With DFT-r2SCAN, we obtain for avogadrite (BF$_{4}$K) a percent change of axes for 1 percent of volume (a) of 0.29, a percent change of axes for 1 percent of volume (b) of 0.38 and a percent change of axes for 1 percent of volume (c) of 0.33. Calculations on eta-TiNi3 [P63/mmc] with r2SCAN + SOC (remark: The undoped crystal's own electrons and holes change the coefficient by 10 μV/K or more up to 10²¹ per cm³ at 300 K, up to 10²¹ at 600 K and up to 10²¹ at 900 K, and the second set's often at heavier doping and lower temperature too. Those values, of which some even have their sign reversed, hang on the overlap, and on giving electrons and holes the same relaxation time. HSE06 gives these bands no gap) yield a undoped conductivity over relaxation time (a, 300 K) of 70 ×10¹⁸ per Ω m s, a undoped conductivity over relaxation time (a, 600 K) of 73 ×10¹⁸ per Ω m s, a undoped conductivity over relaxation time (a, 900 K) of 77 ×10¹⁸ per Ω m s, a undoped conductivity over relaxation time (c, 300 K) of 97 ×10¹⁸ per Ω m s, a undoped conductivity over relaxation time (c, 600 K) of 97 ×10¹⁸ per Ω m s and a undoped conductivity over relaxation time (c, 900 K) of 98 ×10¹⁸ per Ω m s. With r2SCAN + SOC, we obtain for hexagonal WO3 [P6/mmm] (remark: The undoped crystal's own electrons and holes change the coefficient by 10 μV/K or more up to 10¹⁸ per cm³ at 600 K and up to 10¹⁹ at 900 K, and the second set's often at heavier doping and lower temperature too. Those values, of which some even have their sign reversed, hang on the gap, and on giving electrons and holes the same relaxation time. r2SCAN usually makes a gap too narrow. HSE06 gives these bands a gap of 1.68 eV) a undoped conductivity over relaxation time (600 K) of 0.0030 ×10¹⁸ per Ω m s and a undoped conductivity over relaxation time (900 K) of 0.11 ×10¹⁸ per Ω m s. With DFT-r2SCAN, we obtain for yttrium silver scandium oxide (YAg$_{2}$ScO$_{4}$) [P$\bar{3}$m1] a nearest neighbours (Ag–O) of 2.07 Å, a nearest neighbours (Sc–O) of 2.16 Å and a nearest neighbours (Y–O) of 2.24 Å. Calculations on Hf2TiNi2Pd2As4 [Pm] with r2SCAN + SOC (remark: The undoped crystal's own electrons and holes change the coefficient by 10 μV/K or more up to 10²⁰ per cm³ at 300 K, up to 10²¹ at 600 K and up to 10²¹ at 900 K, and the second set's often at heavier doping and lower temperature too. Those values, of which some even have their sign reversed, hang on the overlap, and on giving electrons and holes the same relaxation time. r2SCAN can close a real gap. HSE06 gives these bands no gap) yield a undoped Seebeck coefficient (third, 300 K) of 6 μV/K, a undoped Seebeck coefficient (third, 600 K) of -22 μV/K and a undoped Seebeck coefficient (third, 900 K) of -56 μV/K. Calculations on Sr2MnWO6 [P21/c] (temp. 600 K) with r2SCAN+U yield a lattice thermal conductivity within one 100 nm grain (a) of 1.5 W/(m K), a lattice thermal conductivity within one 100 nm grain (b) of 1.4 W/(m K) and a lattice thermal conductivity within one 100 nm grain (c) of 1.6 W/(m K). With DFT-r2SCAN, we obtain for copper titanium telluride (Cu$_{4}$TiTe$_{4}$) [I$\bar{4}$2m] a strongest Raman line of 191 cm-1, a strongest Raman line percent of area of 50, a strongest Raman line efficiency of 21000 ×10⁻⁹ per cm per sr, a total Raman efficiency of 41000 ×10⁻⁹ per cm per sr and a mean electronic permittivity of 11.85. With DFT-r2SCAN, we obtain for sodium phosphide (NaP) [P2$_{1}$2$_{1}$2$_{1}$] a formation energy of -0.5 eV per atom.